Computed values

Calculations on Cr2SbTe6 (space group P-31m) with LDA+SOC (remark: not the ground state) yield a magnetic moment of 0.50 μB per atom.
With HISS+SOC, we obtain for RbK2SnSb3(010) surface (space group Cm) (4.3 Å thin film) a calculated smallest direct gap of 0.592 eV.
With r²SCAN, we obtain for La2Pd2Sn (space group P4/mbm) a formation energy of -0.96 eV per atom.
With r2SCAN+rVV10, we obtain for Ru2Ni3Al5(100) surface (space group Cmmm) (6.1 Å thin film) a density of states within about 0.2 eV of the Fermi level of 0.660 states/eV per atom.
Calculations on a two-dimensional crystal of WReSe4 with r²SCAN yield a calculated band gap of 0.00 eV.
Calculations on CsRu2AsP (space group Cmcm) with PBEsol yield a density of states within about 0.4 eV of the Fermi level of 0.532 states/eV per atom, a shear modulus (Hill average) of 27.68 GPa, a Young's modulus (Hill average) of 69.03 GPa, a highest zone-centre vibration of the computed cell of 414.0 cm⁻¹, an energy of mixing from CsRu2As2 and CsRu2P2 in the I4/mmm structure of -2.978 meV/atom and a Poisson's ratio (Hill average) of 0.247.
Calculations on Ta2Pd (space group P4/nmm) with PBEsol yield a volume of 16.6 Å³ per atom.
With r²SCAN, we obtain for Ti4N5 (space group I4/m) a formation energy of -1.73 eV per atom.
With SCAN, we obtain for neutral Cd on the Pb site in PbCdSnS3 (space group P3m1) (pure-element reservoirs, 24-atom supercell) (remark: doubtful: it includes the strain energy of another functional's geometry) a formation energy of -0.01 eV.
With HISS, we obtain for GaAl2N2P(11-20) surface (space group P3m1) (5.0 Å thin film) an electron affinity of 3.67 eV.
With PBEsol, we obtain for a (10-10) slab of Y3RhGa3Sn2 (thickness ≈ 12 Å, indices referred to the ordered cell, Ge substituted for the outermost Sn) a density of states within about 0.2 eV of the Fermi level of 0.370 states/eV per atom.
Calculations on Ni6Co2Cu3Al (space group Immm) with PBEsol yield a mean distance from Co to its 12 nearest neighbours of 2.473 Å.
Calculations on Y incorporated on the La sublattice in La2Ni9Si (space group Cmmm) (1 in every 6 substituted) with PBEsol yield a density of states within about 0.4 eV of the Fermi level of 0.934 states/eV per atom.
With HSE06, we obtain for a (110) slab of PdNi4 (t_film ≈ 8 Å, surface ∥ parent {210}_cubic) a density of states within about 0.2 eV of the Fermi level of 0.225 states/eV per atom, a spin polarisation near the Fermi level of -4.45 % and a largest spin moment on one atom of 1.110 μB.
With mBEEF, we obtain for Na incorporated on the Hf sublattice in Hf2Si (space group I4/mcm) (1 in every 16 substituted) a density of states within about 0.4 eV of the Fermi level of 0.601 states/eV per atom.
With HISS+SOC, we obtain for a (101) slab of Ca5Ag4Zn (slab thickness ca. 7 Å, Miller indices {510} in the underlying cubic lattice, Au substitution at the outermost Ag positions) a calculated band gap of 0.00 eV.